Calculated properties

ScPdAg (Cmcm), (001) surface, 10.7 Å thin film / DFT-HSE06 (remark: doubtful: it includes the strain energy of another functional's geometry) / surface energy γ 1.3 J/m2
CaLa$_4$N$_4$ (I4/m), (101) surface, 8.9 Å thin film / r2SCAN+SOC (remark: doubtful: it includes the strain energy of another functional's geometry) / surface energy γ 0.7 J/m2
AuGaSe$_2$ (I-42m), (101) surface, 10.3 Å thin film / DFT-PBEsol / surface energy γ 0.3 J/m2
RuCoGa$_2$ (Fm-3m), (110) surface, 4.1 Å thin film / DFT-PBEsol / surface energy γ 1.9 J/m2
SrPd2Sb2 (P4/nmm), (100) surface, 13.9 Å film / HSEsol (remark: doubtful: it includes the strain energy of another functional's geometry) / surface energy γ 0.8 J/m2
TaNi$_5$ (Cmmm), (100) surface, 9.0 Å thin film / DFT-PBEsol / surface energy γ 2.8 J/m2
La3PtCu (C2/m), (010) surface, 8.1 Å film / DFT-PBEsol / surface energy γ 1.1 J/m2
In$_3$Ga$_2$As$_3$Sb$_2$ (Imm2), (100) surface, 6.5 Å thin film / DFT-r2SCAN / surface energy γ 0.5 J/m2
CoNi$_3$ (P4/mmm), (110) surface, 5.2 Å thin film / optPBE-vdW (remark: doubtful: it includes the strain energy of another functional's geometry) / surface energy γ 2.4 J/m2
Ba$_4$SbI$_5$ (C2/m), (100) surface, 10.1 Å thin film / r2SCAN+rVV10 (remark: doubtful: it includes the strain energy of another functional's geometry) / surface energy γ 0.2 J/m2
CaNiO3 (R-3c), (11-20) surface, 10.6 Å film / DFT-PBEsol / surface energy γ 1.0 J/m2
Hg$_2$SSe (I-42d), (110) surface, 10.6 Å thin film / PET-OMAD-S (machine-learned potential) / surface energy γ 0.2 J/m2